DFT results

Compound; Case; Theory; Remark; Initial-state oxygen 1s core-electron binding energy minus its mean value in the film without defects [eV]; Initial-state O 1s core-level binding energy shift relative to the same atom in the defect-free structure [eV]
low-density a-InGaZnO4 model with ρ = 5.24 g·cm⁻³; "O atom (bonded to 2 Ga and 1 Zn; 2.81 Å from the defect) at an O vacancy holding one H (charge -1; as H on metal; the missing O was bonded to 2 In and 1 Zn; nearest metals In at 1.6 Å, In at 1.8 Å, Zn at 2.2 Å, Zn at 2.6 Å and In at 3.4 Å)"; DFT (r2SCAN); "not checked against measurements; a learned potential made the glass; metals trap two of the electrons, and in HSE06 such forms are almost never as stable as charge +1; without the cell's charged background, about 0.2 eV higher per unit of positive charge; with the core hole its sign may differ"; -0.49; -0.22
amorphous In-Ga-Zn oxide (In:Ga:Zn = 2:1:3); "O atom (bonded to 1 In and 3 Zn; 3.76 Å from the defect) at interstitial H (charge +1; as a hydroxyl; nearest metals Zn at 2.4 Å, Zn at 2.4 Å, In at 2.7 Å, In at 2.8 Å and In at 2.8 Å)"; DFT (r2SCAN); "not checked against measurements; a learned potential made the glass; without the cell's charged background, about 0.2 eV higher per unit of positive charge; with the core hole its sign may differ"; 0.18; 0.44
a-In–Ga–Zn–O with cation ratio In:Ga:Zn = 3:1:1; "O atom (bonded to 1 In, 1 Ga and 1 Zn; 2.17 Å from the defect) at interstitial H (charge +1; as a hydroxyl; nearest metals In at 2.6 Å, Zn at 2.7 Å, In at 2.7 Å, Ga at 2.7 Å and In at 2.8 Å)"; DFT (r2SCAN); "not checked against measurements; a learned potential made the glass; without the cell's charged background, about 0.2 eV higher per unit of positive charge; with the core hole its sign may differ"; -0.11; 0.20
amorphous Ga2O3; "O atom (bonded to 3 Ga; 3.02 Å from the defect) at interstitial H (charge -1; as H on metal; nearest metals Ga at 1.5 Å, Ga at 2.7 Å, Ga at 2.9 Å, Ga at 3.1 Å and Ga at 3.4 Å)"; DFT (r2SCAN); "not checked against measurements; a learned potential made the glass; usually not the lowest form at this charge; without the cell's charged background, about 0.2 eV higher per unit of positive charge; with the core hole its sign may differ"; -0.50; -0.06
a-In–Ga–Zn–O with cation ratio In:Ga:Zn = 4:2:3; "O atom (bonded to 1 In, 1 Ga and 2 Zn; 2.71 Å from the defect) at an O vacancy holding two H (charge 0; as two H on metals; the missing O was bonded to 2 In and 2 Ga; nearest metals Ga at 1.7 Å, Ga at 2.2 Å, In at 2.4 Å, In at 2.4 Å and Zn at 3.6 Å)"; DFT (r2SCAN); "not checked against measurements; a learned potential made the glass; with the core hole its sign may differ"; -0.04; 0.09
a-In–Ga–Zn–O with cation ratio In:Ga:Zn = 1:3:6; "O atom (bonded to 2 Ga and 1 Zn; 3.22 Å from the defect) at interstitial H (charge +1; as a hydroxyl; nearest metals Ga at 2.4 Å, In at 2.6 Å, In at 2.6 Å, Zn at 2.7 Å and Zn at 2.9 Å)"; DFT (r2SCAN); "not checked against measurements; a learned potential made the glass; without the cell's charged background, about 0.2 eV higher per unit of positive charge; with the core hole its sign may differ"; -0.02; 0.21
a-In–Ga–Zn–O with cation ratio In:Ga:Zn = 2:1:1; "O atom (bonded to 2 In and 1 Ga; 3.16 Å from the defect) at an O vacancy (charge 0; the missing O was bonded to 1 In, 1 Ga and 1 Zn; nearest metals Ga at 1.5 Å, In at 1.7 Å, Zn at 2.0 Å, Ga at 3.1 Å and Zn at 3.5 Å)"; DFT (r2SCAN); "not checked against measurements; a learned potential made the glass; with the core hole its sign may differ"; -0.10; 0.07
amorphous In-Ga-Zn oxide (In:Ga:Zn = 1:3:2); "O atom (bonded to 3 In and 1 Ga; 3.72 Å from the defect) at an O vacancy holding one H (charge -1; as H on metal; the missing O was bonded to 1 In and 3 Ga; nearest metals Ga at 1.8 Å, Ga at 2.2 Å, In at 2.2 Å, Ga at 2.4 Å and Ga at 3.0 Å)"; DFT (r2SCAN); "not checked against measurements; a learned potential made the glass; metals trap two of the electrons, and in HSE06 such forms are almost never as stable as charge +1; includes a lasting rearrangement of the glass; without the cell's charged background, about 0.2 eV higher per unit of positive charge; with the core hole its sign may differ"; -0.10; -0.30